DFT (LDA) predicts that tetragonal Sn₂ZrPbO₆ (#99) has a theoretical direct gap E_g,dir of 2.281 eV.

hybrid DFT (HSE06) gives orthorhombic lead zirconate (#38) (shear strain of +4.5% between the [100] and [010] directions) a theoretical E_gap of 3.62 eV.

PET-OMat-S (machine-learned potential) gives orthorhombic CaIrPd (#74) a softest optical mode frequency at q = 0 (negative if unstable) of 79.86 cm⁻¹.

DFT (r2SCAN) predicts that orthorhombic CoPt₃Ni₂Si₃ (#44) has an average DOS within approximately ±0.2 eV of the Fermi level of 0.630 states/eV per atom.

SevenNet-l3i5 (machine-learned potential) predicts that hexagonal CaPt₃Si₂ (#191) has a cell volume per atom of 17.3 Å3/atom.

DFT-PBEsol predicts that tetragonal Zr₅Te₄ (#87) has an average DOS within approximately ±0.2 eV of the Fermi level of 0.604 states/eV per atom.

SCAN gives Ni10AlGaAs2 (I4/mmm) a theoretical E_gap of 0.00 eV.

hybrid DFT (HSE06) predicts that MoCu3Te4 (P-43m) has a ΔH_f of -0.14 eV per atom.

DFT-PBEsol predicts that trigonal Nb₃CoNi₂Si₃ (#156) (remark: doubtful: the average over energy may be far from the value at the Fermi level itself, and can even change the other way) has an average DOS within approximately ±0.2 eV of the Fermi level of 0.499 states/eV per atom.

DFT (r2SCAN) predicts that Ti4CoNi3Si4 (Pm) (-1.5% uniaxial strain along [010]) has an average DOS within approximately ±0.4 eV of the Fermi level of 0.588 states/eV per atom, a strain energy of 1.853 meV per atom and a longitudinal stress in uniaxial tension (+) or compression (−) of -2.980 GPa.

MS0 gives rhombohedral V₆C₃P (#146) an average DOS within approximately ±0.2 eV of the Fermi level of 0.624 states/eV per atom.

HSE12s predicts that orthorhombic RuRhNiAg (#35) has a theoretical E_gap of 0.00 eV.

SevenNet-l3i5 (machine-learned potential) predicts that rhombohedral LiRuBi₂O₆ (#146) (remark: not the ground state) has a cell volume per atom of 13.2 Å3/atom.

DFT (r2SCAN) predicts that Mn3S2Te (P63mc) has a ΔH_f of -0.84 eV per atom.

r²SCAN50 gives triclinic AgCdSbS₄ (#1) (remark: doubtful: it includes the strain energy of another functional's geometry) a total energy with respect to the I-4-ordered phase of 106.1 meV per atom.

hybrid DFT (HSE06) gives tetragonal BaCa₂GaO₄F (#140) ((001) in-plane biaxial strain of -3%) a cell volume per atom of 13.1 Å3/atom.

M06-HF gives Cu2ZnSnS4 (Pmn21) a theoretical E_gap of 7.25 eV.

DFT (r2SCAN) predicts that tetragonal Nb₄Pt₅Pd (#123) has a cell volume per atom of 16.0 Å3/atom.

MACE-MPA-0 (machine-learned potential) gives EuNiGa6 (P4/mmm) a softest optical mode frequency at q = 0 (negative if unstable) of 55.88 cm⁻¹.

SevenNet-0 (machine-learned potential) predicts that orthorhombic Ru₂CoAl₃ (#65) has a bulk modulus B_0 of 170 GPa.

hybrid DFT (HSE06) predicts that orthorhombic Sn₂Si₂CGe₃ (#35) (shear strain of +3% between the [001] and [010] directions) has an average DOS within approximately ±0.2 eV of the Fermi level of 0.060 states/eV per atom.

PET-OMAD-S (machine-learned potential) gives monoclinic Ga₈B₄AsPSb₁₀ (#8) a bulk modulus B_0 of 64 GPa.

MGGAC predicts that orthorhombic Ta₃W (#71) (shear strain of +5.4% between the [100] and [010] directions) has an average DOS within approximately ±0.2 eV of the Fermi level of 0.868 states/eV per atom and a mean Fermi velocity ⟨v_F⟩ of 4.998 10⁵ m/s.

DFT (LDA) gives orthorhombic Al₂SiO₅ (#63) a hole conductivity effective mass (directional harmonic mean) of 2.091 m_e.